Simulation summary

| formula | space group | case | functional | remark | result |
|---|---|---|---|---|---|
| the reaction Ir(CH2CHCH2)(CO)3* → Ir(CH2CCH2)(CO)3* + H* on Ir(211) precovered with 7.7 CO per nm² | - | 1.82 nm² cell | optB88-vdW//rev-vdW-DF2 | the same calculation in rev-vdW-DF2 missed its lab check on clean surfaces' barriers | saddle-point energy with respect to the gaseous reactant -2.52 eV; ΔETS relative to the clean surface (gas-phase reference for both) 1.26 eV |
| HfO₂ (polar orthorhombic, No. 29) doped with La and Nb on 6.25% and 6.25% of the cation sites respectively | - | lattice-matched to the polar phase's (001) plane under 0% biaxial strain, own minimum-energy orientation, cation disorder from a single Hf₂₈La₂Nb₂O₆₄ SQS | DFT (r2SCAN) | not checked against measurements | ΔE vs. polar Pca21 film 0.0 meV per formula unit |
| corundum (alumina) | - | In(Al) center, net spin moment: 0 μB for charge 0, 1 μB for charge -1 | DFT (r2SCAN) | one charge is never the lowest (negative U); from an extrapolated curve; such barriers missed their lab check, and real ones can be far lower | classical electron-capture energy barrier from the crossing of the configuration-coordinate curves, initial charge 0 0.15 eV; Marcus barrier for electron capture in charge state 0 0.16 eV |
| α-cristobalite SiO2(101) with 4.9 single silanols per nm² | - | etch step (*CH2)Si(CH3)3 + H2O(g) → *CH3 + Si(CH3)3(OH)(g) (H2O breaking the last Si-C back bond), 1.63 nm² cell | r2SCAN+rVV10 | not checked against measurements | E_ads of the reactant (negative if bound) -0.68 eV; E_rxn (non-interacting products minus non-interacting reactants) -0.80 eV; energy of the adsorbed products relative to the separated reactants -1.46 eV; energy required to desorb the volatile reaction product 0.66 eV |
| m-hafnium oxide | - | Sc(Hf)–C(O) pair, charge 0, spin 1/2, on the O site with 3 Hf at a mean 2.08 Å, about C1 symmetry, nucleus: Hf with 6 O at 2.01 to 2.29 Å and 1 C at 2.49 Å, 2.49 Å from the atom with the most spin | DD-PBE0 on HSE06 geometries | the isotropic part lacks core polarization | A_iso(¹⁷⁷Hf) 82.3 MHz; ¹⁷⁷Hf dipolar HFC A_dip (A∥ = A_iso + 2A_dip) 6.92 MHz |
| Ru(cod)(CO)3 adsorbed on Ru(0001) precovered with 10.1 H per nm² | - | 1.59 nm² cell, cod: 1,5-cyclooctadiene | r2SCAN+rVV10//rev-vdW-DF2 | the same calculation in rev-vdW-DF2 missed its lab check on clean surfaces; a bond is so stretched that an adsorbate may be little more than its pieces; a ligand is bound by another atom than usual; the search may have missed a lower arrangement of the layer | Ead (negative = bound) -4.06 eV; change in adsorption energy relative to the clean surface (positive = weaker binding) 0.72 eV |
| pristine Pt(111) | - | N atom (bonded to 3 H, and to Pt of the surface) of intact adsorbed NH3, areal coverage of 0.94 per square nanometer | PBEsol ΔSCF on r2SCAN+rVV10 geometries | not checked against measurements | work-function-corrected N 1s binding energy shift vs. N with 3 bonded H neighbours in NH₃ vapour (Φ of the adsorbate-free surface added) 0.34 eV |
| HO₂⁻(aq) oxidation of the Si–C bond of the SiC or SiCO cluster model Si(OH)₂F–CH₂SiH₃ | - | 3 additional explicit water molecules, 1 M etchant, stepwise oxidation | B3LYP-D4/C-PCM | this method missed its lab check | ΔG at 25 °C from the lower to the upper of the two points defining the ωB97M-V barrier 115.4 kJ/mol |
| Mo(CO)₃(NH₃) → Mo(CO)₃ + NH₃ (gas phase) | - | - | CCSD(T)//ωB97X-D3(BJ) | not checked against measurements | 0 K bond dissociation energy 1.33 eV |
| amorphous Ga-Zn mixed oxide with a molar Ga-to-Zn ratio of 5:1 | - | Ga atom (neighbours O at 1.85, 1.86 and 1.89 Å; H at 2.10 Å; nearest metal Ga at 2.70 Å; 1.72 Å from the defect) with the most spin in its sphere at an O vacancy holding one H (charge 0; as H on metal; the missing O was bonded to 3 Ga; nearest metals Ga at 1.6 Å, Ga at 1.7 Å, Ga at 2.3 Å, Ga at 3.3 Å and Ga at 3.4 Å) | DFT (r2SCAN) | not checked against measurements; a learned potential made the glass; this method's Ga and In couplings were 30 to 70% too small in two measured radicals; the isotropic part lacks core polarization; this form is never the stable one in HSE06 | A_iso(⁶⁹Ga) 2550 MHz; ⁶⁹Ga hyperfine tensor eigenvalue closest to zero 2487 MHz; intermediate-magnitude ⁶⁹Ga A-tensor principal component 2488 MHz; ⁶⁹Ga hyperfine principal value (largest in magnitude) 2675 MHz |
| germanium (Ge) | P6₃/mmc, No. 194 | hexagonal-diamond structure, in tension along [10-10], other stresses relaxed | DFT (r2SCAN) | - | E_strain at tensile strain ε = 1% 1.0 meV atom⁻¹; E_strain at tensile strain ε = 2.5% 6.2 meV atom⁻¹; E_strain at tensile strain ε = 5% 23.6 meV atom⁻¹; E_strain at tensile strain ε = 7.5% 50.6 meV atom⁻¹; E_strain at tensile strain ε = 10% 85.7 meV atom⁻¹; E_strain at tensile strain ε = 12.5% 126.6 meV atom⁻¹ |
| Ga:ZrO₂ in the antipolar Pbca phase, 12.5 cation% Ga, with compensating V_O on 3.12% of O sites | - | lattice-matched to the polar phase's (001) plane under -2% biaxial strain, own minimum-energy orientation, cation disorder from a single Zr₂₈Ga₄O₆₂ SQS | DFT-PBEsol | not checked against measurements | energy relative to the monoclinic film 37.6 meV per formula unit |
| rhombohedral Sb2Te3 | R-3m | Ta on Sb's site, with the pure elements as reservoirs | hybrid DFT (HSE06) | an unsure finite-size correction; a hybrid suits this metal reservoir poorly; not checked against measurements | formation energy (EF = Eg/2) -0.02 eV; formation energy (charge +2, Fermi level at VBM) -0.50 eV; formation energy (charge +1, Fermi level at VBM) -0.21 eV |
| HfZrO4 | Pc | interstitial N, net spin 0 μB at charge -1 and 1 μB at charge -2 | DD-r2SCAN | one charge is never the lowest (negative U); the host also self-traps holes; such barriers missed their lab check, and real ones can be far lower | Eb,p (classical, CC diagram, q = -2 before capture) 0.38 eV |
| the reaction NH3* → NH2* + H* on Al/Co-terminated CoAl(110) precovered with 6.6 Al(CH3) per nm² | - | 0.91 nm² cell | harmonic transition-state theory on r2SCAN+rVV10//rev-vdW-DF2 | the same calculation in rev-vdW-DF2 missed its lab check on clean surfaces' barriers; the layer rearranges into a higher form than its reference, and a lower one may exist; the slab's lower magnetic state isn't used | log10(k1/s⁻¹), forward step, T = 200 °C 4.3; log10(k1/s⁻¹), forward step, T = 300 °C 5.8; log10(k1/s⁻¹), forward step, T = 400 °C 6.8; log10 of the backward rate constant in site⁻¹ s⁻¹ at 300 °C and unit coverages 2.1; common logarithm of the reaction probability per surface collision from the gas phase at 300 °C, layer blocking not included -7.0 |
| a-In–Ga–Zn–O with cation ratio In:Ga:Zn = 2:1:1 | - | O atom (bonded to 1 In and 2 Ga; 3.51 Å from the defect) at an O vacancy with one H 2.3 Å away (charge -1; as H on metal; the missing O was bonded to 1 In and 2 Ga; the metals nearest to the vacant site are Ga at 1.7 Å, In at 1.7 Å, Ga at 2.2 Å, Zn at 3.2 Å and In at 3.2 Å) | DFT (r2SCAN) | not checked against measurements; a learned potential made the glass; it may ionize in a larger cell; metals trap two of the electrons, and in HSE06 such forms are almost never as stable as charge +1; without the cell's charged background, about 0.2 eV higher per unit of positive charge; with the core hole its sign may differ | initial-state oxygen 1s core-electron binding energy minus its mean value in the film without defects 0.16 eV; defect-induced initial-state shift in the O 1s binding energy of the same atom 0.02 eV |
| C₂H₅* → CH₃CH* + H* on the Al-terminated Ni₂Al₃(101̄1) surface | - | - | rev-vdW-DF2 | this method missed its lab check | barrier height from the adsorbed reactant to the transition state 1.47 eV |
| CuAu-I ordered In₀.₅Ga₀.₅As | P4̄m2, No. 115 | Hᵢ–S(As) pair, q = 0, mostly random alloy modeled by alternating In/Ga (001) layers | DFT (r2SCAN) | - | Bader effective charge of an individual Ga atom at a distance of 1.0 Å from the defect center 0.75 e; As Bader charge (mean of 2 atoms, 2.5 Å from defect centre) -0.70 e; Bader effective charge of an individual As atom at a distance of 2.8 Å from the defect center -0.69 e; Bader effective charge of an individual Ga atom at a distance of 4.1 Å from the defect center 0.80 e; In Bader charge averaged over 2 atoms of the type with the lower signed value among 2 types 4.2 Å from the defect center 0.74 e; average Bader charge of 2 In atoms 4.2 Å from the defect center (higher-valued of 2 types at that distance) 0.81 e |
| pristine MgO(100) | - | ordered monolayer of C6H6O (R-OH → RO* + H*, R = phenyl, H* on a surface anion), molecular coverage 3.25 nm⁻², 2 per periodic cell | r2SCAN+rVV10 on rev-vdW-DF2 geometries | this kind of calculation missed its lab check; such changes were mostly too negative; protons moved, so the layer isn't quite the equation's product | work function shift relative to the uncoated surface, from the vacuum potential step in the absence of band bending 0.66 eV |
| amorphous In-Ga mixed oxide with a molar In-to-Ga ratio of 1:2 | - | 48 Ga atoms, quenched sample no. 8, free of defects | DFT (r2SCAN) | such values missed their lab check; a learned potential made the glass | mean absolute ⁷¹Ga NQCC (C_Q) over all Ga nuclei 16.9 MHz; mean absolute ⁷¹Ga quadrupolar coupling constant C_Q over the 31 sites coordinated by 4 O atoms 16.1 MHz; mean absolute ⁷¹Ga quadrupolar coupling constant C_Q over the 15 sites coordinated by 5 O atoms 18.8 MHz |
| ScN | Fm-3m | in tension along [100], other stresses relaxed | DFT (r2SCAN) | past the first instability in r2SCAN | true stress at 20% tensile strain 24.1 GPa; true stress at 22.5% tensile strain 23.8 GPa; true stress at 25% tensile strain 23.3 GPa |
| atomic Al adsorbed on Al-terminated RuAl(100) precovered with 14.9 Al per nm² | - | 1.61 nm² cell | RPBE//rev-vdW-DF2 | the same calculation in rev-vdW-DF2 missed its lab check on clean surfaces; the layer is metastable; the clean surface's cell may differ in width | change in adsorption energy relative to the clean surface (positive = weaker binding) -0.71 eV |
| CO2 adsorbed on bare bixbyite Y2O3(111) | - | coverage 0.52 per nm², intact | r2SCAN+rVV10 | - | surface deformation energy 0.90 eV; adsorbate strain energy (distortion/interaction analysis) 2.56 eV; interaction energy of the deformed adsorbate and surface -5.17 eV; Ec^nl contribution to E_ads -0.18 eV; ZPE change on adsorption 0.06 eV; ω_max of the adsorbate (harmonic) 1632 1/cm |
| SiH₂I₂(a) → SiHI₂(a) + H(a) on Si-terminated t-WSi₂(112) predosed to a coverage of 8.0 Cl atoms/nm² | - | A = 1.24 nm² | harmonic transition-state theory on optB88-vdW//rev-vdW-DF2 | the same calculation in rev-vdW-DF2 missed its lab check on clean surfaces' barriers; the surface itself rearranges; the layer rearranges into a lower form than its reference; the layer has a lower arrangement that the search missed; counts from the reactant's rearranged layer; the top may be too high, as its layer is in a higher form than the reactant's; may include a further rebuilding of the surface; no saddle was found on the path | log10(k1/s⁻¹), forward step, T = 200 °C -0.5; log10(k1/s⁻¹), forward step, T = 300 °C 2.1; log10(k1/s⁻¹), forward step, T = 400 °C 3.9 |